First-principles data

r2SCAN+rVV10 gives one N2 molecule in ZrSiO4 in non-crystalline form (at one cell's bottleneck, in a ring of 3 Zr, 4 Si and 7 O atoms, centred 1.59 Å from the nearest atom of the undisturbed glass, closest contact N to O 2.41 Å, at the transition state) (remark: a learned potential made the glass) a highest harmonic frequency of the guest (host atoms fixed) of 2480 1/cm, a rigid-host harmonic frequency ω of guest mode 2 (in descending order of frequency) of 390 1/cm, a 3rd highest harmonic eigenfrequency of the guest with the glass immobilised of 300 1/cm, a guest harm. vib. freq. (4th highest, glass fixed) of 210 1/cm and a guest harm. vib. freq. (5th highest, glass fixed) of 150 1/cm.
r2SCAN+rVV10 gives one He atom in a-SiO_x with x = 1.5 (simulation cell: Si44O66) (at one cell's bottleneck, in a ring of 10 Si and 9 O atoms, centred 2.55 Å from the nearest atom of the undisturbed glass, closest contact He to O 2.58 Å, at the transition state) (remark: the glass is a bond-switching model) a highest harmonic frequency of the guest (host atoms fixed) of 230 1/cm and a rigid-host harmonic frequency ω of guest mode 2 (in descending order of frequency) of 200 1/cm.